Simulation summary

Calculations on Sc$_{3}$Sb$_{5}$O$_{12}$ (space group I$\bar{4}$3m, #217) with r2SCAN yield a V/N of 14 Å^3/atom.

With r2SCAN, we obtain for the half-Heusler HfRuSb(100) surface an E$_{vac}$ − E$_{F}$ of 3.7 eV.

With HSE06, as a correction to r2SCAN+rVV10, we obtain for the chalcopyrite lithium selenoindate(110) surface (against: water) an ionization energy I from DFT-HSE06 of 6.60 eV and a HSE06 electron affinity of 3.88 eV.

Calculations on Cu$_{16}$Cd$_{8}$RuSi$_{7}$Te$_{8}$S$_{24}$ (space group Cm, #8) with r2SCANh yield a net magnetic moment μ of 0.0 μB per atom.

With r2SCAN+rVV10, we obtain for the (120) surface of Cd3ZnTe2Se2 (space group Pmn21) an E$_{surf}$ of 0.4 J/m2.

With r2SCAN, we obtain for FeIr4Ga3 (space group R3) a largest atom-resolved magnetic moment of 3.37 μB, a magnetisation μ$_{0M}$ of 0.46 T, a magnitude of the spin polarization at the Fermi level of 11 % and an energy of the lowest non-ferromagnetic order relative to the ferromagnetic state of 42 meV per magnetic atom.

With r2SCAN+D4, we obtain for Ge$_{16}$HF$_{31}$ (space group P1, #1) a formation energy from the elements of -2.1 eV per atom.

With r2SCAN, we obtain for Fe$_{2}$Co$_{3}$Al (space group P4/nmm, #129) a density ρ of 7.66 g/cm³, an energy relative to competing phases of -5 meV/atom, a cohesive energy (E$_{coh}$) of 4.86 eV per atom and a total density of states (TDOS) at E$_{F}$ of 0.16 per eV per atom.